Computed values

AlBN2 (P-6m2), at 1.5 GPa; PBE+D3; electron band mass: 0.67 m_e
In$_{2}$AlP$_{2}$As (P3m1); r2SCAN meta-GGA; electron band mass: 0.10 m_e
ordered In$_{0.5}$Al$_{0.5}$N (P3m1); DFT (PBE); electron band mass: 0.14 m_e
YScTa$_{2}$O$_{8}$ (C2), +6.75% shear, axes [100] and [010]; DFT (PBE) (remark: doubtful); electron band mass: 1.55 m_e
ordered K$_{0.5}$Na$_{0.5}$TaO$_{3}$ (P4/mmm); RPBE (remark: doubtful); electron band mass: 0.41 m_e
ordered Cd$_{0.2}$Hg$_{0.2}$Zn$_{0.6}$S (R3m), (0001) plane strained biaxially by +0.8%; WC; electron band mass: 0.12 m_e
ordered W$_{0.5}$Mo$_{0.5}$S$_{1.5}$Se$_{0.5}$ (Cm), (100) plane strained biaxially by -3%; PBE+D3(BJ) (remark: doubtful); electron band mass: 0.46 m_e
ordered RuGe$_{0.25}$Si$_{0.75}$ (R3); rSCAN (remark: doubtful: the gap is so narrow that the bands may be inverted); electron band mass: 1.18 m_e